Computed values

1. a free-standing (101) film of 2 cation layers cut from tetragonal (P42/nmc) Hf0.5Zr0.5O2, indexed on a 3.6 × 3.6 × 5.2 Å cell, Hf and Zr in alternate planes, with 4 × (O replaced by 2 F) on each face per 45 Å² cell: r²SCAN+rVV10 (remark: not checked against measurements; the film left that phase as it relaxed, and what it became depends on the search) mean bond length of F bound to 1 cation (at the face with the lower vacuum level) 1.88 Å, mean Bader charge of F bound to 1 cation (at the face with the lower vacuum level) -0.64 e, mean d(M–F_2c) on the lower-E_vac face 2.12 angstrom, mean Bader (AIM) charge per F atom bonded to 2 cations at the face whose vacuum level lies lower -0.74 e, mean d(M–F_3c) on the lower-E_vac face 2.27 angstrom, mean Bader (AIM) charge per F atom bonded to 3 cations at the face whose vacuum level lies lower -0.78 e
2. amorphous indium gallium zinc oxide with an atomic ratio of In:Ga:Zn = 1:3:6, O atom (bonded to 4 Zn; 2.80 Å from the defect) at an O vacancy holding one H (charge +1; as H on metal; the missing O was bonded to 2 Ga and 2 Zn; nearest metals Zn at 1.8 Å, Ga at 1.9 Å, Ga at 2.4 Å, Zn at 2.4 Å and Ga at 3.5 Å): r²SCAN (remark: such values missed their lab check; a learned potential made the glass; the sign means little, as η is near 1) C_Q(¹⁷O) 1.82 MHz, EFG asymmetry parameter η 0.95
3. O vacancy with added S near the amorphous HfO2/amorphous SiO2 interface, 1.2 Å deep in a-HfO2, measured from interface 1: HISS (remark: one site in one model; a metastable level in HSE06; includes a wider rearrangement of the stack; the same calculation in HSE06 missed its lab check) E(+3/+2) − EV, with EV of amorphous HfO2 1.66 eV
4. Ge, phosphorus–vacancy pair (E center) (VGe–PGe), overall spin moment 1 μB when the defect charge is 0, 0 μB when it is -1: HSE06 (remark: the spin is unsure; depends on the cell's size; such values missed their lab check) FWHM at 0 K of the luminescence from electron capture by a centre of charge 0 0.09 eV, emission FWHM at 0 K for hole capture in charge state -1 0.05 eV
5. gallium nitride (GaN), pair made of germanium at the gallium position and cadmium at the gallium position (GeGa–CdGa), lowest-energy configuration for each charge state: DD-r²SCAN (remark: not checked against measurements) relaxation volume ΔV_rel of the 0 charge state 7.1 Å³, dE_f/dε for biaxial strain in the (001) plane, tension positive, q = 0 -147 meV/%, rate of change of the formation energy with uniaxial-stress tensile strain along [100], q = 0, lowest value over orientations -58 meV/%, rate of change of the formation energy with uniaxial-stress tensile strain along [100], q = 0, highest value over orientations -44 meV/%
6. m-ZrO2, pair made of a hydrogen interstitial defect and yttrium at the zirconium position (H(i)–Y(Zr)), charge -1, spin 1/2, about C1 symmetry, nucleus: Zr with 7 O at 2.08 to 2.26 Å, 3.24 Å from the atom with the most spin: r²SCAN on HSE06 geometries (remark: hardly checked against measurements for such a metal; this charge is never the stable one; the orbital term is left out, and may be large; the isotropic part lacks core polarization; in a test radical the isotropic part was over 25% off the all-electron value) ⁹¹Zr anisotropic hyperfine coupling constant b (A∥ = a + 2b) -5.75 MHz
7. 4H-SiC (P63mc), O on C's site next to a vacancy of C, on the hexagonal site of C and the quasi-cubic site of C, net spin 1 μB at charge +1 and 0 μB at charge 0: r²SCAN (remark: this method missed its lab check) (0/+1) thermodynamic transition level above the valence band edge 1.32 eV, donor ionization energy (0/+1) 1.29 eV
8. gallium phosphide (GaP), tin at the phosphorus position (SnP), charge +1, spin 1, about C3v symmetry, nucleus: P with 4 Ga at 2.32 to 2.37 Å, 3.99 Å from the atom with the most spin, mean of 3 alike: PBEsol on HSE06 geometries (remark: the ground state is unsure) N↑ − N↓ in the atom's Voronoi cell 0.025 electrons
9. amorphous Ga2O3 (a-Ga2O3), Ga atom (with a share of the trapped electrons; neighbours O at 1.89, 1.90 and 1.90 Å; nearest metal Ga at 2.44 Å; 3.6 Å from the defect) at interstitial H (charge -1; as a hydroxyl; nearest metals Ga at 2.4 Å, Ga at 2.5 Å, Ga at 2.6 Å, Ga at 2.6 Å and Ga at 2.9 Å): LAK ΔSCF on r²SCAN geometries (remark: not checked against measurements; a learned potential made the glass; metals trap two of the electrons; includes a lasting rearrangement of the glass; without the cell's charged background, about 0.2 eV higher per unit of positive charge) ΔBE(Ga 2p) relative to the Ga mean in the defect-free film -0.08 eV
10. Ag (Fm-3m), Mn on Ag's site, 108-site supercell: r²SCAN Mn magnetic moment 4.31 Bohr magnetons
11. an O vacancy with added NH near the interface of amorphous SiO2 on amorphous InGaZnO4, 2.2 Å into the amorphous InGaZnO4 from interface 1: TASK (remark: one site in one model; a metastable level in HSE06; the glass itself may hold the carrier; the passivant doesn't stay bonded at the defect; the defect moves or rebonds away from this site; includes a wider rearrangement of the stack; the same calculation in HSE06 missed its lab check) E(+3/+2) − EV, with EV of amorphous InGaZnO4 0.87 eV
12. solid La(C9H15O2)3(bipy) (C9H15O2 has SMILES CC(C)C(=O)C=C([O-])C(C)C), molecular crystal, space group P-1, Z = 4 in the primitive cell, hypothetical structure based on the Er analogue: r²SCAN-D4//rev-vdW-DF2 (remark: the same calculation in rev-vdW-DF2 missed its lab check on differences between like compounds) electronic energy change on sublimation (no vibrational terms) 179.4 kJ mol⁻¹, sublimation enthalpy at 298 K from the static energy with a −2RT correction 174.5 kJ mol⁻¹, van der Waals (D4) contribution to the static-lattice sublimation energy 124.9 kJ mol⁻¹
13. hexagonal wurtzite CdS (P6₃mc) containing 2.8×10²⁰ Cl per cm³ on S sites, 1.39% of them, regular array of uncharged dopant atoms, r2SCAN+rVV10-optimized cell of the undoped host, spin-orbit effects omitted: r²SCAN (remark: the same calculation in HSE06 missed its lab check) calculated change in the gap between the host-like VBM and CBM on doping -0.015 eV
14. cleavage of HCOOH* into HCOO* and H* on the (111) face of rhodium predosed with 2.5 Me-amd per square nanometre, 1.57 nm² cell, Me-amd: N,N'-dimethylacetamidinate: rev-vdW-DF2 (remark: this method missed its lab check on clean surfaces' barriers; the clean surface's value is doubtful; the clean surface's cell may differ in width) ΔETS relative to the clean surface (gas-phase reference for both) -0.13 eV
15. SiO2 on polar-face GaN, Ga atom (bonded to 3 N at 1.86 to 1.91 Å; 1.3 Å from the defect's centre; 1.0 Å into the GaN from the interface at the Ga face (0001) of GaN) at a Ga dangling bond (backed by three N) with added Cl (charge +2; 0.1 Å into the amorphous SiO2 from the interface at the Ga face (0001) of GaN) in a stack: r²SCAN ΔSCF on HSE06 geometries (remark: atoms' shifts narrowly missed their lab check; one small model of the interface; the passivant doesn't stay bonded at the defect; the defect has rebonded away from its first site) Ga 2p core-level shift relative to the same atom in the defect-free structure 2.24 eV
16. reaction Ir(MeCp)(chd)* + O* → Ir(chd)* + cyclo[C(CH3)(O)CHCHCHCH]* on Ir(111) precovered with 7.4 O per nm², 1.61 nm² cell, chd: 1,3-cyclohexadiene: harmonic transition-state theory on optB88-vdW//rev-vdW-DF2 (remark: the same calculation in rev-vdW-DF2 missed its lab check on clean surfaces' barriers; an adsorbed state may be short-lived; the path may rise further; only an estimate, as no saddle converged; may be too fast, as any rise to the separated fragments isn't counted) log10 of the forward reaction rate per site in s⁻¹ at unit coverages and 200 °C -6.0, log10 of the forward reaction rate per site in s⁻¹ at unit coverages and 300 °C -2.5, log10 of the forward reaction rate per site in s⁻¹ at unit coverages and 400 °C -0.1